First-principles data

r2SCAN predicts that orthorhombic intermetallic Zn3Al [Cmmm, orthorhombic] has a lowest optical phonon at the zone centre (negative if imaginary) of 88.31 cm⁻¹, an electron-phonon coupling constant λ of 0.499 and an electrons' mean free path at 300 K of 13.77 nm.